Calculated properties

## HfSnO4 (#88)
PBEsol results
highest phonon frequency at q = 0 for the cell used in the calculation: 711.3 cm⁻¹